Calculated properties

[PBEsol on HSE06 geometries] zinc-blende Si0.5Ge0.5 (F-43m), Si vacancy defect, an ordered alloy, charge -1, spin 3/2, about Td symmetry, nucleus: Ge with 4 Si at 2.40 to 2.41 Å, 4.07 Å from the atom with the most spin, mean of 12 alike (remark: the isotropic part lacks core polarization): isotropic ⁷³Ge hyperfine constant = -2.63 MHz, anisotropic ⁷³Ge hyperfine coupling constant b (A∥ = a + 2b) = -0.57 MHz